First-principles data

Crystal & Case & Method & Remark & Harmonic wavenumber [cm^-1] \\
\hline
otherwise H-covered Si(001)-2×1 & band of the umbrella of SiH3 bonded to Si (one mode per cell) at the reacting site after the step Si2H6(g) → Si2H5* + H* (at the two atoms of one dimer (bare Si and bare Ge)), 2.4 nm² cell & rev-vdW-DF2 & the product may have lower forms & 838 \\
amorphous SiO$_2$ surface model (OH coverage = 4.1 nm⁻²) & band of the symmetric Si-C stretch of CH3 bonded to Si (mixed with the motion of the slab's own bonds; one mode per cell) at the reacting site before the step O-H* + O-SiMe2(NMe2)* → (O)2SiMe2* + HNMe2 (earlier: SiMe2(NMe2)2 binds at O-H and loses NMe2 as HNMe2), 1.5 nm² cell & r²SCAN+rVV10 & such values missed their lab check in r2SCAN+rVV10; one small patch, and a learned potential made the glass; less sure, as it couples to atoms that were held & 718 \\